Computed values

rSCAN run on ZrSc2Ru3P3 (Amm2) (remark: doubtful: it includes the strain energy of another functional's geometry) finished: alloy formation enthalpy from the P-62m parent compounds ScRuP and ZrRuP = 7.216 meV/atom
GGA-PBE run on scandium tantalate (ScTaO4) (Cmmm), neutral point defect Sc_Ta, 24-atom host supercell finished: mean outward relaxation of the nearest neighbours around the defect = 0.101 Å, largest atomic shift in the host crystal = 0.127 Å
r²SCAN run on CaCd2P2 (P-3m1), S substituting for P, 1 in 12 finished: cell length a = 4.321 Å, lattice parameter c = 6.994 Å, average of the 7 shortest interatomic distances from the doping site = 2.894 Å, atomic volume change ΔΩ/Ω0 = 0.623 %
r²SCAN run on (100)-oriented ordered AlSe0.5S0.5 surface (Pmn2_1), 9.4 Å thick film finished: EA = 4.08 eV
GGA-PBEsol run on ordered Al0.6Ga0.4Sb (C2) finished: cell volume per atom = 29.0 Å³ per atom
PBE+D3(BJ) run on BaS2 (Cmcm), (001) surface, 12.0 Å film finished: specific surface energy = 0.52 J/m^2
GGA-PBEsol run on (010)-oriented ordered Mg0.75Zn0.25O surface (C2/m), 6.0 Å thick film finished: specific surface energy = 2.06 J/m^2
GGA-PBEsol run on (11-20)-oriented CaMn2P2 surface (P-3m1), 5.6 Å thick film finished: mean nearest-neighbor separation = 2.338 Å, separation of the film's two opposite outermost atomic planes = 3.923 Å, shortest nearest-neighbor distance = 2.196 Å